Computed values

LiNb$_6$Ir(201) surface (space group #200); r²SCAN; workfunction: 3.73 eV
YNiAl$_2$(041) surface (space group #63), spin-paired calculation; r²SCAN; workfunction: 3.73 eV
In$_4$GeTe$_5$(211) surface (space group #87); r2SCAN+rVV10; workfunction: 4.39 eV
CuPd$_2$Ir$_3$O$_6$(01$\bar{1}$2) surface (space group #164); r²SCAN; workfunction: 4.66 eV
LiPd$_3$H$_4$(101) surface (space group #139); r²SCAN; workfunction: 3.87 eV
K$_2$GeH$_2$(010) surface (space group #2); r²SCAN; workfunction: 2.65 eV
beta-MoSi2 (space group P6222), (11-21) surface; r²SCAN; workfunction: 4.46 eV [experiment: MoSi2 (I4/mmm): work function 4.73 eV]
NiIr$_3$(110) surface (space group #221); r²SCAN; workfunction: 5.00 eV
Ca$_2$Sc$_4$SiSe$_5$(11$\bar{2}$) surface (space group #10); r²SCAN; workfunction: 2.95 eV
SbTe$_4$(01$\bar{1}$5) surface (space group #166); r2SCAN+rVV10; workfunction: 4.48 eV
YZnSn (space group P63/mmc), (0001) surface; r²SCAN; workfunction: 2.16 eV
Pt$_2$B(20$\bar{2}$1) surface (space group #194); r²SCAN; workfunction: 5.35 eV
Ca$_6$Ta$_7$N$_{14}$(2$\bar{1}$$\bar{1}$3) surface (space group #148); PBEsol; workfunction: 2.66 eV
Rb3Te (space group Pnma), (102) surface; r²SCAN; workfunction: 2.15 eV
Tm3Mg11 (space group Immm), (011) surface; r²SCAN; workfunction: 3.74 eV
CaAlSi(001) surface (space group #62); r²SCAN; workfunction: 2.66 eV